Simulation summary

With r2SCAN+rVV10//rev-vdW-DF2, we obtain for adsorbed CH on Pt(111) (remark: the same calculation in rev-vdW-DF2 missed its lab check) a reaction energy of formation from gaseous CH4 and gaseous H2 of 0.52 eV. With r2SCAN+rVV10, we obtain for the ligand transfer F* + SiCl4 → Cl* + SiFCl3, which hands Cl to a top Hf atom (originally bonded to 6 F) on glassy HfOF2 (surface area of 1.39 nm² per cell) (remark: one site of one small amorphous model) a Bader charge of the reacting F at the TS of -0.85 e, a Bader charge of the reacting Si at the TS of 3.04 e and a Bader charge of the reacting Cl at the TS of -0.67 e. With CCSD(T)//PBE0-D3(BJ), we obtain for the gas-phase reaction Mo(NtBu)2H(NMe2) → Mo(NtBu)2 + HNMe2 (remark: not checked against measurements; a ground state's spin is unsure) an enthalpy change of the reaction at 298 K of 282.2 kJ/mol. Calculations on an O atom (of a hydroxyl; neighbours Zn at 1.91 Å (which has 4 O), Ga at 2.13 Å (5 O), In at 2.31 Å (6 O); H at 0.979 Å; 0.98 Å from the defect) at interstitial H (charge +1; as a hydroxyl; nearest metals Zn at 2.2 Å, In at 2.5 Å, In at 2.6 Å, Ga at 2.6 Å and In at 2.7 Å) in InGaZnO4 in the amorphous phase with r2SCAN with half a core hole (remark: such values missed their lab check; a learned potential made the glass) yield an O K-edge XAS onset shift vs. the same atom in the defect-free structure of 2.28 eV and a defect-induced shift of the same atom's O K-edge absorption centroid of 1.18 eV. With PBE0-D3(BJ)//ωB97X-D3(BJ), we obtain for the gas-phase formation of Al(SiH3)F2 and SiH3F from AlF3 and Si2H6 by silylation (remark: not checked against measurements) a ΔH of reaction at 298 K of 36.8 kJ/mol. With PBE0-D3(BJ)/SMD//B3LYP-D4, we obtain for the aqueous cleavage of the Si-Si bond of Si(SiH3)F2-SiH3 (a cluster model of silicon) by acid hydrolysis with H3O⁺ (3 further explicit waters, etchant at 1 mol/L, direct path with no adduct) (remark: this method missed its lab check; probably too high, as the hydronium must stay beside the bond) a Gibbs free energy of the reactant complex relative to the separated reactants at 25 °C of 37.6 kJ/mol, a Gibbs energy of the transition state relative to the separated reactants (Si-O forms, Si-Si breaks and H transfer, 25 °C) of 152.2 kJ/mol and a Gibbs free energy change from the separated reactants to the product complex at 25 °C of -59.0 kJ/mol. Calculations on the reaction RhI* → Rh* + I* on Rh(111) with r2SCAN+rVV10//rev-vdW-DF2 (remark: this method puts whole depositions too far uphill; the slab's lower magnetic state isn't used) yield a ΔE of reaction with adsorbates at infinite separation of 0.03 eV. Calculations on the reaction [C4H9S]* + Hf(MeCp)2Me(OMe) → Me* + [C4H9S]Hf(MeCp)2(OMe) (Hf(MeCp)2Me(OMe) = methoxo(methyl)bis(methylcyclopentadienyl)hafnium) at a full inhibitor layer of butanethiol (bound by BuSH + OH* → C4H9S* + H2O; 3.3 per nm²) on amorphous HfO2 with 6.7 OH per 100 Å² of surface (10 Pa gas pressure, 1.19 nm² cell) with transition-state theory on r2SCAN+rVV10 (remark: not checked against measurements; one patch of a glass that a learned potential made; with estimated vibrations) yield an Arrhenius activation energy of the surface reaction starting from the adsorbed state at 250 °C of 1.67 eV, a log10 of the pre-exponential factor for the reaction from the adsorbed state in s⁻¹ at 250 °C of 10.5, a log10(k/s⁻¹) from the adsorbed state at 250 °C of -5.7, a log10 kr (reverse reaction, kr in s⁻¹) at 250 °C of 9.0 and a log10 γ (γ = reaction probability per collision) at 250 °C of -15.4. Calculations on an In atom (bonded to 5 O at 2.07 to 2.29 Å) (the lower in coupling of 2 such) in amorphous InGaO_x (In/Ga = 3/1) (non-defective cell, melt-quench realization 2) with r2SCAN (remark: such values missed their lab check, which had only other elements; a learned potential made the glass) yield a ¹¹⁵In NQCC (C_Q) of -177 MHz and an electric field gradient asymmetry parameter of 0.89. Calculations on the gas-phase dissociative electron attachment e⁻ + SiHCl2Br → SiHClBr + Cl⁻ with r2SCAN-D4//ωB97X-D3(BJ) (remark: not checked against measurements) yield a thermochemical threshold Eth(0 K) of 0.97 eV. Calculations on Ga substituting for In in zinc-blende InAs (charge-neutral) with r2SCAN (remark: the host's gap nearly or wholly closes in this functional) yield a k_stretch(Ga–As) for the 4 nearest As atoms of 4.5 eV/Å². With r2SCAN+rVV10, we obtain for tetrakis(dimethylamido)hafnium adsorbed on a full inhibitor layer of hexafluoroacetylacetone (enol) (bound by Hhfac + NH2* → C5HO2F6* + NH3; 1.7 per nm²) on NH2/NH-terminated amorphous Si3N4 (4.3 NH2/nm², 4.3 NH/nm²) (A = 1.16 nm² per cell) (remark: one patch of a glass that a learned potential made; the slab has a lower form) a shortest distance from the molecule's H to an inhibitor's F of 2.47 Å, a precursor Hf height relative to the top of the undisturbed layer (highest heavy atom) of 1.3 Å and an adsorbate net charge from Bader analysis of 0.09 e. With r2SCAN, we obtain for the As-H pair (As_B–H_i) in cubic BAs (space group F-43m, cubic) (ground-state configuration in each charge state) (remark: not checked against measurements) an Ω_rel at q = 0 of 20.5 Å3, a biaxial strain coefficient of the formation energy, (001) plane, tensile strain positive, charge state q = 0 of -277 meV/%, a strain sensitivity of the defect formation energy under [110] uniaxial tensile stress, signed minimum over orientations (q = 0) of -151 meV/% and a maximum ∂E_form/∂ε over orientations, uniaxial tension along [110] with lateral relaxation, charge state 0 of -122 meV/%. With ωB97M-V/SMD//B3LYP-D4, we obtain for the aqueous cleavage of the Si-O bond of SiF3-OSi(OH)2F (a cluster model of SiO2) by HF (3 further explicit waters, etchant at 1 mol/L, associative path) (remark: this method missed its lab check; the change with temperature is unreliable) a Gibbs energy of activation at 80 °C taken as the largest increase from the reactants or any preceding minimum of 32.5 kJ/mol and a log10(k_Eyring/s⁻¹) per bond at 80 °C with 1 mol/L etchant of 8.1. With transition-state theory on HSE06-D3(BJ)//r2SCAN+rVV10, we obtain for the reaction Ru(tmm)(CO)3 → Ru(tmm)(CO)2* + CO (Ru(tmm)(CO)3 = tricarbonyl(trimethylenemethane)ruthenium) at a full inhibitor layer of pivalic acid (bound by tBuCOOH + OH* → C5H9O2* + H2O; 2.8 per nm²), less one molecule per cell, on amorphous SiO2 with 4.1 OH per 100 Å² of surface (10 Pa gas pressure, 1.45 nm² cell) (remark: not checked against measurements; one patch of a glass that a learned potential made; the slab has a lower form; with estimated vibrations) a log10(k/s⁻¹) from the adsorbed state at 250 °C of -6.3. With r2SCAN, we obtain for Be substituting for Ga in monoclinic Ga2O3 (4i Wyckoff site, 4 O neighbours, mean distance 1.85 Å) an unpaired electron count at charge +1 of 0.0, an unpaired electron count at charge 0 of 1 and an unpaired electron count at charge -1 of 0.0. With rev-vdW-DF2, we obtain for the cyclic fragment cyclo[CH(SiCl3)CHCHCHCH] on the Si-terminated PtSi(011) slab (cell axes b < a < c) a minimum bond length from adsorbed-species carbon to surface silicon of 1.95 Å, an intramolecular Cl–Si bond length of the adsorbed species of 2.05 Å, an intramolecular Si–C bond length of the adsorbed species of 1.87 Å and a length of the longest C-C bond within the adsorbed species of 1.56 Å. With ωB97X-D3(BJ), we obtain for gaseous Hf(NMe2)(OH)⁻ (doublet, anion of: (dimethylamido)(hydroxo)hafnium) an energy of zero-point vibrations of 2.508 eV. With DD-PBE0 on r2SCAN+rVV10 geometries, we obtain for a (101) superlattice of rutile TiO2 and SiO2 (2 and 2 cation planes in turn, stress-free, space group P21/c) (remark: not checked against measurements) a calculated band gap of 3.62 eV. Calculations on a C atom (bonded to 3 H and N; one of 6 alike) of intact adsorbed ZrCp(NMe2)3 on bare MgO(100) surface (adsorbed at a surface density of 0.71 × 10¹⁴ per cm²) with PBEsol ΔSCF on r2SCAN+rVV10 geometries (remark: its lab check passed, but had no case like this; a bond of the surface opens) yield a C 1s core-electron binding energy (CEBE) from the adsorbate-free substrate's vacuum level on a scale anchored to one measured line of 289.95 eV. With r2SCAN+rVV10//rev-vdW-DF2, we obtain for the reaction Ni(acac)2* → Ni(CH3C(O)CC(CH3)O)(acac)* + H* on Al/Ni-terminated NiAl(110) precovered with 1.8 acac per nm² (1.64 nm² cell, acac: acetylacetonate) (remark: the same calculation in rev-vdW-DF2 missed its lab check on clean surfaces' barriers; it binds differently on the clean surface) a transition-state destabilisation relative to the clean surface, both energies referenced to the gas (positive = less stable) of -0.68 eV. With r2SCAN+rVV10, we obtain for pseudomorphic Nb/ZrN(100) with a clean substrate surface (remark: this method missed its lab check on wetting) a wetting energy per atom for monolayer 1 (relative to unstrained bulk metal, negative if wetting is favorable) of 1.10 eV, a layer 2 addition energy per atom, relative to the equilibrium bulk metal of -0.28 eV, a layer 3 addition energy per atom, relative to the equilibrium bulk metal of -0.29 eV, a Δγ = (EML/sub − E_sub − N E_bulk)/A of 1.69 J/m^2 and a binding energy per atom of the first monolayer relative to free atoms (positive = bound) of 5.66 eV. With r2SCAN+rVV10, we obtain for the 180° DW parallel to (11-20) in R3c LiTaO3 (Y-wall, -3% biaxial strain in the plane normal to the polar axis) an average length of the bonds formed by Li within a ferroelectric domain of 2.080 Å, an average length of the bonds formed by Ta within a ferroelectric domain of 1.982 Å, a mean bond length of Li at the wall of 2.090 Å, a mean bond length of Ta at the wall of 1.975 Å, an average Li bond length at the saddle point of domain-wall motion of 2.054 Å and an average Ta bond length at the saddle point of domain-wall motion of 1.974 Å. With HISS, we obtain for O_i defect in amorphous In-Ga-Zn oxide, cation ratio In:Ga:Zn = 2:1:1 (site hosting a peroxo group at defect charge 0, one O neighboring Ga at 2.05 Å and In at 2.49 and 2.60 Å, its partner In at 2.15 and 2.21 Å, Fermi level at the bottom of the conduction band, with respect to 1/2 O2) (remark: a learned potential made the glass; not checked against measurements, and a related check on crystals missed; one site in one model; includes a lasting rearrangement of the glass) a defect formation energy, q = 0 of 0.73 eV. With RPBE on r2SCAN geometries, we obtain for Ru substituting for C in TaC (space group Fm-3m, cubic) (remark: not checked against measurements) a Ru impurity formation energy, referenced to bulk Ru and diamond of 5.39 eV. Calculations on a pair of neutral Fe and Tc atoms in vacuum (energetically most favorable electronic state identified) with scalar-relativistic r2SCAN yield an energy gap between the two lowest electronic configurations found at 1.6 Å of 0.05 eV, an energy gap between the two lowest electronic configurations found at 1.8 Å of 0.02 eV and an energy gap between the two lowest electronic configurations found at 2 Å of 0.23 eV. With r2SCAN+rVV10//rev-vdW-DF2, we obtain for atomic C on CO-precovered Ru(0001) (3.9 CO/nm²) (in-plane cell area 1.02 nm²) (remark: the same calculation in rev-vdW-DF2 missed its lab check on clean surfaces) a reaction energy of formation from gaseous CH4 and gaseous H2 of 1.29 eV and a change in adsorption energy relative to the clean surface (positive = weaker binding) of 0.16 eV. With B2GP-PLYP-D3(BJ)//ωB97X-D3(BJ), we obtain for Br atom loss from gaseous SO2Br2 to form SO2Br (remark: not checked against measurements) a BDE(0 K) of 1.77 eV. Calculations on the intermediate structure of parallel bilayer WS2 halfway between the AbA BcB and AbA CaC configurations (P = 8 GPa along the layer normal, ABC notation starting at the bottom, uppercase for anion sites) with optB86b-vdW (remark: not checked against measurements; sensitive to the choice of valence shells) yield a relative enthalpy ΔH with respect to AbA BcB stacking of 58.22 meV per unit cell and a perpendicular distance between facing atomic planes of neighbouring layers of 2.660 Å. Calculations on a substitutional Y impurity in diamond (C) (charge state q = 0, spin S = 1/2, defect density 1×10²⁰ cm⁻³) with HSE06 (partly with r2SCAN force constants) + T-matrix and Boltzmann transport (remark: the same calculation in r2SCAN missed its lab check; leaves out scattering by the defect's spin or reorientation; from a small supercell, whose images affect the defect strongly; rough, as an atom is too loosely held to be harmonic) yield a lattice thermal conductivity suppression (1 − κL/κL,0) at 300 K of 85 % and an excess thermal resistivity at 300 K of 2.1 m K/kW. With CCSD(T)//ωB97X-D3(BJ), we obtain for the gas-phase dissociation AlMe3(AsH3) → AlMe3 + AsH3 (remark: not checked against measurements) a BDE(0 K) of 0.30 eV. Calculations on the gas-phase dissociative ionization e⁻ + SiCl(NH2) → SiCl⁺ + NH2 + 2 e⁻ with ωB97M-V//ωB97X-D3(BJ) (remark: not checked against measurements) yield a thermochemical threshold Eth(0 K) of 11.69 eV.